amorphous oxide with a metal composition of In:Ga:Zn = 1:4:1, In atom (neighbours O at 2.03, 2.12, 2.24 and 2.25 Å; nearest metal Ga at 3.11 Å; 1.9 Å from the defect) at an O vacancy (charge +1; the missing O was bonded to 1 In and 1 Ga; nearest metals Ga at 1.9 Å, In at 1.9 Å, Ga at 2.7 Å, Zn at 3.0 Å and Ga at 3.6 Å)
functional: r²SCAN
remark: a learned potential made the glass; this form is never the stable one in HSE06
net s spin on the atom (in its PAW sphere): 0.057 electrons
net p spin on the atom (in its PAW sphere): 0.054 electrons
net d spin on the atom (in its PAW sphere): 0.009 electrons

reduced-density amorphous InGaZnO$_{4}$ (ρ = 5.53 g cm⁻³), O atom (neighbours Zn at 2.01 Å (which has 4 O), Zn at 2.10 Å (4 O), In at 2.13 Å (4 O), In at 2.28 Å (6 O); 2.85 Å from the defect) at an O vacancy (charge 0; the missing O was bonded to 1 In, 1 Ga and 2 Zn; nearest metals Ga at 1.6 Å, Zn at 1.8 Å, In at 2.2 Å, Zn at 2.6 Å and Ga at 3.5 Å)
functional: r²SCAN
remark: such values missed their lab check; a learned potential made the glass
quadrupole coupling C_Q of ¹⁷O: 2.31 MHz
field-gradient asymmetry η: 0.47

amorphous indium zinc oxide with an atomic In:Zn ratio of 5:1, O atom (bonded to 3 In and 1 Zn at 2.03 to 2.22 Å), pristine structure from quench run 1
functional: r2SCAN with semicore states
remark: such values missed their lab check; a learned potential made the glass
quadrupole coupling C_Q of ¹⁷O: 1.51 MHz

non-crystalline SiO$_{2}$ with 4.1 surface OH groups per square nanometer, reaction MoF6 → MoF5* + F* at a full inhibitor layer of bis(dimethylamino)dimethylsilane (bound by SiMe2(NMe2)2 + H* → SiC4H12N* + C2H7N; 2.1 per nm²), less one molecule per cell,, 1.45 nm² periodic slab model
functional: rev-vdW-DF2//r2SCAN+rVV10
remark: not checked against measurements; a product has no bond to the surface, and might desorb; one patch of a glass that a learned potential made; the reference layer relaxed to a lower form; the slab has a lower form
reaction energy (from the separated reactants to the adsorbed products): -0.71 eV